Simulation summary

* Ge4SSe2Te (space group Pm): SCAN (remark: doubtful: it includes the strain energy of another functional's geometry) enthalpy of formation -0.14 eV atom⁻¹
* Ce$_3$InO (cerium indium oxide) (space group Pm$\bar{3}$m, No. 221): MACE-MPA-0 (machine-learned potential) enthalpy of formation -1.37 eV atom⁻¹
* ordered GaP$_{0.25}$As$_{0.75}$ (space group Amm2, No. 38): PET-MAD-S 1.6 (machine-learned potential) enthalpy of formation -0.46 eV atom⁻¹
* Ag3Sn (space group Fm-3m): PET-OMat-S (machine-learned potential) enthalpy of formation 0.01 eV atom⁻¹; vs experiment: Ag3Sn (Pmmn): formation enthalpy -16.8 kJ/mol (298 K)
* BaWSb$_2$ (barium tungsten antimonide) (space group I4/mmm, No. 139): PBEsol enthalpy of formation -0.25 eV atom⁻¹
* Cd$_2$Bi intermetallic (space group Fmmm, No. 69): MACE-MPA-0 (machine-learned potential) (remark: doubtful: it relaxed to a cell whose proportions differ from the given one's by over 8%) enthalpy of formation 0.07 eV atom⁻¹
* Cd2SSe (space group R-3m): PBEsol enthalpy of formation -0.50 eV atom⁻¹
* Cd$_3$MgCu$_2$O$_6$ (cadmium magnesium copper oxide) (space group P31m, No. 157): r2SCAN enthalpy of formation -1.14 eV atom⁻¹
* Ga$_6$N$_5$P (space group P3m1, No. 156): AM05 (remark: doubtful: it includes the strain energy of another functional's geometry) enthalpy of formation -0.50 eV atom⁻¹
* PtCu$_5$ intermetallic (space group C2/m, No. 12): PBE (remark: doubtful: it includes the strain energy of another functional's geometry) enthalpy of formation -0.05 eV atom⁻¹
* Pb$_3$Zr$_2$O$_7$ (lead zirconium oxide) (space group I4/mmm, No. 139): PBE (remark: doubtful: it includes the strain energy of another functional's geometry) enthalpy of formation -2.20 eV atom⁻¹
* Ag$_2$MnGeTe$_4$ (space group I$\bar{4}$2m, No. 121): PET-OMat-S (machine-learned potential) (remark: not the ground state) enthalpy of formation 0.09 eV atom⁻¹
* AgGaS$_2$ (silver gallium sulfide) (space group Pmn2$_1$, No. 31): r2SCAN enthalpy of formation -0.53 eV atom⁻¹; vs experiment: AgGaS2 (I-42d): formation enthalpy -302.8 kJ/mol (298 K, EMF)
* Ni$_4$CuIn$_5$ intermetallic (space group P4/m, No. 83): PBEsol enthalpy of formation -0.10 eV atom⁻¹
* MgAl2O4 (space group Imma): LDA (remark: doubtful: it includes the strain energy of another functional's geometry) enthalpy of formation -3.37 eV atom⁻¹; vs experiment: MgAl2O4 (spinel, Fd-3m): formation enthalpy -553.1 kcal/mol (298.15 K, equilibrium)
* ordered K$_{0.5}$Li$_{0.5}$Se (space group P6$_3$/mmc, No. 194): LDA (remark: doubtful: it includes the strain energy of another functional's geometry) enthalpy of formation -0.81 eV atom⁻¹
* VReS2Se2 (space group P-6m2): r2SCAN (remark: doubtful: it includes the strain energy of another functional's geometry) enthalpy of formation -0.59 eV atom⁻¹
* ZrWSe$_4$ (zirconium tungsten selenide) (space group Pc, No. 7): PET-MAD-S 1.6 (machine-learned potential) enthalpy of formation -0.71 eV atom⁻¹
* Ba$_4$CaSn$_5$O$_{15}$ (barium calcium tin oxide) (space group P4/mmm, No. 123): r2SCAN enthalpy of formation -2.47 eV atom⁻¹
* Sr$_2$BiTaO$_6$ (strontium bismuth tantalum oxide) (space group Pmm2, No. 25): r²SCAN+rVV10 (remark: doubtful: it includes the strain energy of another functional's geometry) enthalpy of formation -2.68 eV atom⁻¹
* ZrTiSi2 (space group Pmn21): PW91 (remark: doubtful: it includes the strain energy of another functional's geometry) enthalpy of formation -0.82 eV atom⁻¹
* ScAu$_2$CrO$_4$ (scandium gold chromium oxide) (space group P$\bar{3}$m1, No. 164): WC (remark: doubtful: it includes the strain energy of another functional's geometry) enthalpy of formation -1.73 eV atom⁻¹
* ZrSiO$_4$ (space group P2/c, No. 13): PBEsol enthalpy of formation -2.97 eV atom⁻¹; vs experiment: ZrSiO4 (phase not stated): formation enthalpy -2022.1 kJ/mol (298 K)
* AlCu (space group R-3m): PBE enthalpy of formation -0.12 eV atom⁻¹; vs experiment: AlCu (η2, C2/m): formation enthalpy -39.9 kJ/mol